[ωB97X-D3(BJ)] gaseous SiCl2I2: dipole moment μ = 0.53 D